* hydrogen atom transfer from adsorbed 1,3-cyclohexadiene to the W(110) surface to leave the adsorbed CH₂CHCHCHCHCH ring, chd: 1,3-cyclohexadiene: rev-vdW-DF2 (remark: not checked against measurements) reaction energy (each species adsorbed separately) -0.61 eV
* electron-impact ion-pair formation from gas-phase Ga(SiH₃)₃ yielding Ga(SiH₃)₂⁺ and SiH₃⁻: ωB97M-V//ωB97X-D3(BJ) (remark: not checked against measurements) thermochemical threshold energy at 0 K 7.55 eV